DFT results

HSE06 on r2SCAN geometries gives a Zn atom (bonded to 4 O; 2.72 Å from the defect) at interstitial H (charge -1; as H on metal; nearest metals Zn at 1.6 Å, Zn at 1.7 Å, Zn at 2.0 Å, Zn at 2.7 Å and Zn at 3.4 Å) in amorphous gallium zinc oxide with an atomic Ga:Zn ratio of 1:2 (remark: such values missed their lab check; a learned potential made the glass; usually not the lowest form at this charge) a ⁶⁷Zn NMR quadrupolar coupling parameter C_Q of -34.7 MHz.
r²SCAN gives a Zn atom (bonded to 4 O; 2.45 Å from the defect) at interstitial H (charge +1; as a hydroxyl; nearest metals Zn at 2.4 Å, In at 2.7 Å, In at 2.7 Å, Zn at 2.9 Å and Zn at 3.0 Å) in a-In–Ga–Zn–O with cation ratio In:Ga:Zn = 2:1:3 (remark: such values missed their lab check; a learned potential made the glass) a ⁶⁷Zn NMR quadrupolar coupling parameter C_Q of -22.8 MHz and an electric field gradient asymmetry parameter of 0.22.
r²SCAN gives a Zn atom (bonded to 4 O; 3.84 Å from the defect) (the higher in coupling of 2 such) at an O vacancy holding one H (charge -1; as H on metal; the missing O was bonded to 1 Ga and 2 Zn; nearest metals Ga at 1.5 Å, Zn at 1.5 Å, Zn at 1.9 Å, Zn at 3.1 Å and Zn at 3.2 Å) in amorphous Ga-Zn oxide (Ga:Zn = 1:5) (remark: such values missed their lab check; a learned potential made the glass; it may ionize in a larger cell; metals trap two of the electrons, and in HSE06 such forms are almost never as stable as charge +1) a ⁶⁷Zn NMR quadrupolar coupling parameter C_Q of 31.5 MHz and an electric field gradient asymmetry parameter of 0.47.
r²SCAN predicts that a Zn atom (bonded to 3 O; to 4 O without the defect; 2.44 Å from the defect) at an O vacancy (charge +2; the missing O was bonded to 4 Zn; nearest metals Zn at 1.8 Å, Zn at 2.1 Å, Zn at 2.4 Å, Zn at 2.5 Å and Ga at 3.0 Å) in amorphous gallium zinc oxide with an atomic Ga:Zn ratio of 1:1 (remark: such values missed their lab check; a learned potential made the glass) has a ⁶⁷Zn NMR quadrupolar coupling parameter C_Q of 44.6 MHz and an electric field gradient asymmetry parameter of 0.47.
r²SCAN gives a Zn atom (bonded to 4 O; 3.75 Å from the defect) at interstitial H (charge -1; as H on metal; nearest metals Zn at 1.6 Å, Zn at 1.7 Å, Zn at 2.8 Å, Zn at 3.1 Å and Zn at 3.2 Å) in amorphous indium zinc oxide with an atomic In:Zn ratio of 1:3 (remark: such values missed their lab check; a learned potential made the glass; usually not the lowest form at this charge; includes a lasting rearrangement of the glass) a ⁶⁷Zn NMR quadrupolar coupling parameter C_Q of 20.6 MHz and an electric field gradient asymmetry parameter of 0.70.
LAK on r2SCAN geometries predicts that a Zn atom (bonded to 4 O at 1.92 to 1.98 Å) (the lower in coupling of 2 such) in amorphous indium zinc oxide with an atomic In:Zn ratio of 1:5 (defect-free, quenched sample 3) (remark: such values missed their lab check; a learned potential made the glass) has a ⁶⁷Zn NMR quadrupolar coupling parameter C_Q of 11.8 MHz.
r²SCAN gives a Zn atom (bonded to 3 O and 1 H; to 4 O without the defect; 1.71 Å from the defect) at an O vacancy holding one H (charge +1; as H on metal; the missing O was bonded to 2 Ga and 1 Zn; nearest metals Ga at 1.7 Å, Zn at 1.8 Å, Ga at 3.0 Å, Zn at 3.3 Å and Ga at 3.5 Å) in amorphous gallium zinc oxide with an atomic Ga:Zn ratio of 2:1 (remark: such values missed their lab check; a learned potential made the glass) a ⁶⁷Zn NMR quadrupolar coupling parameter C_Q of 13.9 MHz and an electric field gradient asymmetry parameter of 0.74.
r2SCAN with semicore states predicts that a Zn atom (bonded to 4 O at 1.89 to 1.98 Å) in amorphous indium zinc oxide with an atomic In:Zn ratio of 1:1 (defect-free, quenched sample 7) (remark: such values missed their lab check; a learned potential made the glass; the sign means little, as η is near 1) has a ⁶⁷Zn NMR quadrupolar coupling parameter C_Q of -12.8 MHz.
LAK on r2SCAN geometries predicts that a Zn atom (bonded to 4 O; 2.82 Å from the defect) at interstitial H (charge -1; as H on metal; nearest metals In at 1.8 Å, Zn at 1.9 Å, Ga at 2.7 Å, Zn at 2.8 Å and In at 3.6 Å) in amorphous In-Ga-Zn oxide (In:Ga:Zn = 2:1:2) (remark: such values missed their lab check; a learned potential made the glass; usually not the lowest form at this charge; includes a lasting rearrangement of the glass; the sign means little, as η is near 1) has a ⁶⁷Zn NMR quadrupolar coupling parameter C_Q of 22.1 MHz.
HSE06 on r2SCAN geometries gives a Zn atom (bonded to 4 O; 3.28 Å from the defect) at interstitial H (charge -1; as a hydroxyl; nearest metals Zn at 2.2 Å, Zn at 2.4 Å, Zn at 2.5 Å, In at 2.7 Å and In at 2.7 Å) in amorphous In-Zn oxide (In:Zn = 1:2) (remark: such values missed their lab check; a learned potential made the glass; metals trap two of the electrons, and in HSE06 such forms are almost never as stable as charge +1; includes a lasting rearrangement of the glass) a ⁶⁷Zn NMR quadrupolar coupling parameter C_Q of -14.6 MHz.
LAK on r2SCAN geometries gives a Zn atom (bonded to 3 O; to 4 O without the defect; 2.60 Å from the defect) at an O vacancy holding one H (charge +1; as H on metal; the missing O was bonded to 2 Ga and 1 Zn; nearest metals Ga at 1.8 Å, Ga at 1.8 Å, Zn at 2.6 Å, Zn at 3.2 Å and Ga at 3.4 Å) in a-In–Ga–Zn–O with cation ratio In:Ga:Zn = 1:3:6 (remark: such values missed their lab check; a learned potential made the glass) a ⁶⁷Zn NMR quadrupolar coupling parameter C_Q of 56.5 MHz.
r2SCAN with semicore states gives a Zn atom (bonded to 5 O at 1.94 to 2.39 Å) in a-In–Ga–Zn–O with cation ratio In:Ga:Zn = 1:4:1 (defect-free, quenched sample 8) (remark: such values missed their lab check; a learned potential made the glass) a ⁶⁷Zn NMR quadrupolar coupling parameter C_Q of -18.5 MHz.
HSE06 on r2SCAN geometries gives a Zn atom (bonded to 4 O; 3.55 Å from the defect) at an O vacancy holding one H (charge +1; as H on metal; the missing O was bonded to 2 In and 2 Zn; nearest metals Zn at 2.2 Å, Zn at 2.3 Å, In at 2.3 Å, In at 2.6 Å and In at 3.0 Å) in amorphous indium zinc oxide with an atomic In:Zn ratio of 2:1 (remark: such values missed their lab check; a learned potential made the glass) a ⁶⁷Zn NMR quadrupolar coupling parameter C_Q of 8.2 MHz.